First-principles data

We ran DFT (r2SCAN) on PbPaVO₅ (No. 15) and found that its m*_h (13° off [10−1]) is 1.9 mₑ, its m*_h (6° off [101]) is 4.2 mₑ and its hole effective mass along b is 28 mₑ. When CsCuZrS3 (Cmcm) is calculated with DFT (r2SCAN), the a-axis hole mass m_h,a is 0.33 mₑ, the c-axis hole effective mass is 0.83 mₑ and the hole effective mass along b is 29 mₑ.